Simulation summary

- Tl4NpO5 [I4/m]: r²SCAN separation of the two highest valence bands in the VBM spin channel 0.13 eV
- cerium gadolinium aluminum oxide CeGdAl2O6 [Imm2]: r2SCAN+U separation of the two highest valence bands in the VBM spin channel 2.55 eV, depth of the opposite-spin valence-band top below the VBM 2.57 eV
- iron vanadium chloride Fe2VCl8 [C2/m]: r2SCAN+U+rVV10 separation of the two highest valence bands in the VBM spin channel 0.19 eV
- KBe2VF8 [R-3]: r2SCAN+U separation of the two highest valence bands in the VBM spin channel 0.00 eV, depth of the opposite-spin valence-band top below the VBM 2.19 eV
- Ca4Ru6O19 [I23]: r²SCAN separation of the two highest valence bands in the VBM spin channel 0.00 eV
- MnAs2Se4 [C2/m]: r2SCAN+rVV10 separation of the two highest valence bands in the VBM spin channel 0.01 eV
- lead mercury neptunium oxide Pb2HgNpO8 [Cmmm]: r²SCAN separation of the two highest valence bands in the VBM spin channel 0.00 eV
- KVCl2F [P4/mmm]: r2SCAN+U separation of the two highest valence bands in the VBM spin channel 0.00 eV
- sodium yttrium molybdenum oxide Na4Y3MoO8 [R-3m]: r2SCAN+U separation of the two highest valence bands in the VBM spin channel 0.12 eV
- Li6CoBr6Cl2 [R-3m]: r2SCAN+U separation of the two highest valence bands in the VBM spin channel 0.18 eV
- K2AgCr2O8·2H2O [P-1]: r²SCAN separation of the two highest valence bands in the VBM spin channel 0.29 eV
- KUSe3S [P21/m]: r2SCAN+rVV10 separation of the two highest valence bands in the VBM spin channel 0.00 eV
- CrCoGe [Pnma]: r²SCAN separation of the two highest valence bands in the VBM spin channel 0.17 eV
- C10H10CoN12O2 [P21/c]: r2SCAN+rVV10 separation of the two highest valence bands in the VBM spin channel 0.00 eV, depth of the opposite-spin valence-band top below the VBM 0.21 eV
- silver iron bromide AgFe2Br8 [C2/m]: r2SCAN+U+rVV10 separation of the two highest valence bands in the VBM spin channel 0.04 eV
- radium cobalt osmium oxide RaCoOsO6 [P312]: r2SCAN+U separation of the two highest valence bands in the VBM spin channel 0.60 eV
- barium cerium copper selenide BaCe2CuSe5 [I4/mcm]: r2SCAN+rVV10 separation of the two highest valence bands in the VBM spin channel 0.00 eV
- GdSbO4 [P21/c]: r²SCAN separation of the two highest valence bands in the VBM spin channel 0.00 eV
- MnO(SO4) [C2/c]: r2SCAN+U separation of the two highest valence bands in the VBM spin channel 0.00 eV
- lithium iron scandium oxide Li2FeScO4 [Imma]: r2SCAN+U separation of the two highest valence bands in the VBM spin channel 0.12 eV
- Tl3NpSb2Se6 [C2/m]: r2SCAN+rVV10 separation of the two highest valence bands in the VBM spin channel 0.19 eV
- Sr2NiMoO6 [Fm-3m]: r2SCAN+U separation of the two highest valence bands in the VBM spin channel 0.00 eV
- Rb2TaBr4Cl2 [C2/m]: r2SCAN+rVV10 separation of the two highest valence bands in the VBM spin channel 2.15 eV
- potassium silver plutonium chloride KAgPuCl5 [C2/c]: r2SCAN+rVV10 separation of the two highest valence bands in the VBM spin channel 0.00 eV, depth of the opposite-spin valence-band top below the VBM 1.48 eV
- potassium bismuth neptunium sulfide K3Bi3NpS8 [R-3m]: r2SCAN+rVV10 separation of the two highest valence bands in the VBM spin channel 0.19 eV
- lanthanum gadolinium nitride LaGdN2 [R-3m]: r²SCAN separation of the two highest valence bands in the VBM spin channel 0.00 eV
- sodium plutonium bromide Na2PuBr5 [Cmcm]: r2SCAN+rVV10 separation of the two highest valence bands in the VBM spin channel 0.00 eV, depth of the opposite-spin valence-band top below the VBM 1.39 eV
- Rb2TcCl5F [I4mm]: r2SCAN+rVV10 separation of the two highest valence bands in the VBM spin channel 0.09 eV
- PuBr3Cl [Imma]: r2SCAN+rVV10 separation of the two highest valence bands in the VBM spin channel 0.01 eV
- strontium calcium vanadium fluoride SrCaVF6 [P-31c]: r2SCAN+U separation of the two highest valence bands in the VBM spin channel 0.00 eV
- BiCo2F9 [C2]: r2SCAN+U separation of the two highest valence bands in the VBM spin channel 0.63 eV
- potassium lithium palladium fluoride K2LiPdF6 [I4/mmm]: r²SCAN separation of the two highest valence bands in the VBM spin channel 0.99 eV